First-principles data

When an In atom (bonded to 5 O; 2.62 Å from the defect) at interstitial H (charge -1; as a hydroxyl; nearest metals Zn at 2.3 Å, Zn at 2.3 Å, Zn at 2.6 Å, In at 2.6 Å and In at 2.6 Å) in amorphous In-Zn oxide (In:Zn = 1:5) is calculated with HSE06 on r²SCAN geometries (remark: such values missed their lab check, which had only other elements; a learned potential made the glass; metals trap two of the electrons, and in HSE06 such forms are almost never as stable as charge +1), the C_Q(¹¹⁵In) is 315 MHz. When CH3CH2I on MeCp-covered Ru(0001) (MeCp coverage 1.9 nm⁻²) (1.59 nm² of surface per periodic cell) is calculated with rev-vdW-DF2, the q_ads (Bader) is 0.07 e, the adsorption-induced work function shift Δφ is -0.34 eV and the harmonic ν_max of the adsorbate is 3040 cm-1. When the product adduct in the gas-phase ligand-exchange reaction of WHCl4 with AlH3 to give WH2Cl3 and AlH2Cl (spin-1/2 state) is calculated with ωB97X-D3(BJ) (ωB97X-V for some structures), the S_rel (298 K, 1 bar, separated reactants as zero) is -147.5 J/(mol K). We ran DFT (r2SCAN) on a Zn atom (bonded to 4 O; 2.86 Å from the defect) at an O vacancy (charge +2; the missing O was bonded to 4 Zn; nearest metals Zn at 2.1 Å, Zn at 2.6 Å, Zn at 2.8 Å, Zn at 2.9 Å and Ga at 3.5 Å) in amorphous In-Ga-Zn oxide (In:Ga:Zn = 1:3:6) (remark: such values missed their lab check; a learned potential made the glass) and found that its ⁶⁷Zn quadrupolar coupling constant C_Q is 35.3 MHz and its quadrupole asymmetry parameter η is 0.21. We ran B3LYP-D4/C-PCM on the first transition state in the aqueous oxidation of the Si-Si bond of SiH2(OH)-SiH3 (a cluster model of silicon) by H2O2 with HF (3 further explicit waters, etchant at 1 mol/L, its parts already together, multistep oxidation; at this point: Si-O forms and 5 H transfers) and found that its Si–Si(leaving group) distance is 2.353 angstrom, its imag. freq. (abs. value) is 349 cm-1, its Si···O distance for the bond being formed is 2.329 angstrom and its angle between the incoming and leaving groups at the reaction center is 87 degrees. When one cobalt adatom on a 1×1 commensurate ruthenium overlayer two atomic layers thick on Ir(111) is calculated with DFT (PBEsol) (remark: the same calculation in r2SCAN+rVV10 missed its lab check on metal adatoms; the added element's arrangement is assumed), the E_ads (vs. isolated atom, negative = bound) is -4.853 eV. We ran DFT (r2SCAN) on an O atom (bonded to 3 In; 3.17 Å from the defect) at an O vacancy holding two H (charge +2; as one H on metal and a hydroxyl; the missing O was bonded to 1 In, 1 Ga and 1 Zn; nearest metals Ga at 1.7 Å, In at 2.3 Å, Zn at 2.4 Å, In at 3.3 Å and Zn at 3.4 Å) in amorphous In-Ga-Zn oxide (In:Ga:Zn = 2:1:2) (remark: such values missed their lab check; a learned potential made the glass) and found that its ¹⁷O quadrupole coupling C_Q (eQV_zz/h) is 3.35 MHz and its quadrupole asymmetry parameter η is 0.73. When the gas-phase reaction MoCl5 + PH3 → Mo(PH2)Cl4 + HCl is calculated with transition-state theory with Eckart tunneling on ωB97M-V//ωB97X-D3(BJ) (remark: this method missed its lab check on rates), the common logarithm of the limiting high-pressure reaction probability per collision at 100 °C is -12.8, the common logarithm of the limiting high-pressure reaction probability per collision at 200 °C is -11.1, the common logarithm of the limiting high-pressure reaction probability per collision at 300 °C is -10.0 and the common logarithm of the limiting high-pressure reaction probability per collision at 400 °C is -9.2. We ran HSE06-D3(BJ)//r²SCAN+rVV10 on the reaction C2H5* + H* → C2H6(g) (recombinative desorption) at an adatom and the nearest rest atom (N-C2H5 and In-H) on otherwise H-covered InN(0001)-(2×2) N-adatom surface (cell cross-section 1.30 nm² parallel to the surface) (remark: not checked against measurements; a structure isn't fully relaxed) and found that its reaction energy including product desorption is 2.01 eV and its energy cost of desorbing the gaseous product from the surface is 0.43 eV. When AlCl2(H2O)–NH2 + H2O (aqueous Al–N cleavage, AlN cluster model) (hydrolysis pathway, in pure water, 3 extra water molecules treated explicitly) is calculated with DLPNO-CCSD(T)/CBS//B3LYP-D4 plus ωB97M-V/SMD solvation (remark: this method missed its lab check; the change with temperature is unreliable; the metal has fewer neighbors than in many solids, so may react far more easily than its film; the metal may hold too few waters; ωB97M-V's barriers on metals are below measured ones), the log₁₀(k_TST/s⁻¹) per bond (pure H₂O, 80 °C) is 6.3 and the log₁₀(k_TST/s⁻¹) per bond (pure H₂O, 160 °C) is 6.3. We ran r²SCAN+rVV10//rev-vdW-DF2 on a CH3C(CH2)NCH2 surface species on NiSi(010) with Ni and Si in the outermost layer (axis lengths b < a < c) (remark: the same calculation in rev-vdW-DF2 missed its lab check) and found that its surface binding energy of the adsorbate, E_b (negative if bound) is -4.01 eV and its ΔE_form with CH4, NH3 and H2 gases as the energy reference is 2.19 eV. We ran RPBE on the Zn-doped coincidence interface between Ru(0001) and Ti(0001) (one solute atom per 1.01 nm², with Ti strained 2.2% and 2.2% to fit a 16:13 surface-cell match at 13.9° rotation) (remark: the same calculation in r2SCAN missed its lab check; an idealized interface, with no sites tried inside the Ti; the conductor would break within itself first) and found that its solute-induced change in the work of separation per solute atom in the Rice-Wang model, solute on the Ru side after fracture (negative = embrittling) is -0.74 eV.